r²SCAN on HSE06 geometries predicts that the V_O–V_Ti center in antiferrodistortive O₃SrTi (charge -1, spin 1/2, on the O site with 4 Sr and 2 Ti at a mean 2.49 Å, about C1 symmetry, nucleus: Ti with 6 O at 1.84 to 2.03 Å, 2.0 Å from the atom with the most spin) (remark: this charge is never the stable one; some of the distortion may be the host's own; in a test radical the isotropic part was over 25% off the all-electron value) has an A_iso(⁴⁷Ti) of 6.08 MHz and an anisotropic HFCC b(⁴⁷Ti) in A∥ = A_iso + 2b of -0.51 MHz. DD-PBE0 on HSE06 geometries gives the Al_Ti–V_O center in anatase O₂Ti (I4₁/amd, tetragonal) (charge +2, spin 1/2, about C1 symmetry, nucleus: Ti with 6 O at 1.82 to 2.11 Å, 2.11 Å from the atom with the most spin) (remark: the defect's images may have set the spin's place) an A_iso(⁴⁷Ti) of 2.50 MHz, an anisotropic HFCC b(⁴⁷Ti) in A∥ = A_iso + 2b of -0.16 MHz, a ⁴⁷Ti quadrupolar coupling constant of 19.4 MHz and a ∫(ρ↑ − ρ↓) dV over the atom's Voronoi cell of -0.020 electrons. HSE06 hybrid DFT gives Ti on Hf's site next to a vacancy of O in monoclinic HfO2 (P21/c) (charge 0, spin 1, on the O site with 3 Hf at a mean 2.08 Å, about C1 symmetry, nucleus: Ti with 6 O at 2.04 to 2.26 Å, part of the defect and with the most spin) (remark: transition-metal guests' couplings missed their lab check; much of the isotropic part may be the PAW potential's error; the orbital term is left out, and may be large) an A_iso(⁴⁷Ti) of 11.6 MHz. DD-PBE0 on HSE06 geometries predicts that a Ti_Zr center in monoclinic O₂Zr (P2₁/c, monoclinic) (charge -2, spin 1, about C1 symmetry, nucleus: Ti with 7 O at 2.15 to 2.35 Å, part of the defect and with the most spin) (remark: transition-metal guests' couplings missed their lab check; much of the isotropic part may be the PAW potential's error; the orbital term is left out, and may be large) has an A_iso(⁴⁷Ti) of 37.8 MHz. DD-PBE0 on HSE06 geometries gives a Tiᵢ center in beta-N₄Si₃ (P6₃/m, hexagonal) (charge +2, spin 1, about S6 symmetry, nucleus: Ti with 6 N at 2.39 Å, part of the defect and with the most spin) (remark: transition-metal guests' couplings missed their lab check; much of the isotropic part may be the PAW potential's error; the orbital term is left out, and may be large) an A_iso(⁴⁷Ti) of 38.7 MHz. PBEsol on HSE06 geometries gives the Ti_Si–V_Si center in 4H-CSi (P6₃mc, hexagonal) (4H polytype, charge -2, spin 1, on the hexagonal site of Si and the quasi-cubic site of Si, about Cs symmetry, nucleus: Ti with 4 C at 1.85 to 2.10 Å, part of the defect, 4.4 Å from the atom with the most spin) (remark: transition-metal guests' couplings missed their lab check) an A_iso(⁴⁷Ti) of 0.07 MHz and an anisotropic HFCC b(⁴⁷Ti) in A∥ = A_iso + 2b of 0.06 MHz. PBEsol on HSE06 geometries predicts that the Ti_In–Oᵢ center in bixbyite In₂O₃ (charge 0, spin 1/2, on the In site with 6 O at a mean 2.19 Å, about C1 symmetry, nucleus: Ti with 7 O at 1.85 to 2.23 Å, part of the defect, 1.85 Å from the atom with the most spin) (remark: transition-metal guests' couplings missed their lab check; this charge is never the stable one; much of the isotropic part may be the PAW potential's error; the orbital term is left out, and may be large) has an A_iso(⁴⁷Ti) of 3.12 MHz. r²SCAN on HSE06 geometries gives a Tiᵢ center in alpha-GaN (charge +2, spin 1, about C3v symmetry, nucleus: Ti with 6 N at 2.12 to 2.34 Å and 6 Ga at 2.34 to 2.65 Å, part of the defect and with the most spin) (remark: transition-metal guests' couplings missed their lab check; much of the isotropic part may be the PAW potential's error; the orbital term is left out, and may be large; in a test radical the isotropic part was over 25% off the all-electron value) an A_iso(⁴⁷Ti) of 13.6 MHz.